Simulation summary

Calculations on the (10-1) face of triclinic Mn4Al11 with DFT-r2SCAN yield a surface energy of 1.4 J/m^2.
Calculations on the (10-11) surface of Ba2Mg7 in R-3m with r2SCAN+rVV10 yield a surface energy of 0.7 J/m^2.